DFT results

* α-cristobalite SiO2(101) surface with a single-silanol density of 4.9 nm⁻², reaction O-As(OEt)2* + Sb(SiMe3)3 → O-As(OEt)(Sb(SiMe3)2)* + SiMe3(OEt) (ligand swap with a co-reactant; following O-H* + As(OEt)3 → O-As(OEt)2* + EtOH; the grafted As is bonded to one O of the surface), 1.63 nm² cell: r²SCAN+rVV10 (remark: not checked against measurements) activation barrier (from the adsorbed state) 1.60 eV, transition-state energy (relative to the separated reactants) 0.78 eV, reverse barrier (from the adsorbed products) 2.02 eV, overall barrier (largest rise from any state to a later one, desorption included) 1.60 eV
* β-Si3N4(0001) (θ_F = 6.0 nm⁻², θ_NH = 6.0 nm⁻²), ligand transfer F* + GeCl4 → Cl* + GeFCl3, which hands Cl to a top Si atom (originally bonded to 3 N and 1 F), 1.50 nm² cell: ωB97M-V//r²SCAN+rVV10 (remark: r2SCAN+rVV10 missed its lab check on barriers) activation barrier (from the adsorbed state) 2.58 eV, transition-state energy (relative to the separated reactants) 2.14 eV, reverse barrier (from the adsorbed products) 1.96 eV, overall barrier (largest rise from any state to a later one, desorption included) 2.58 eV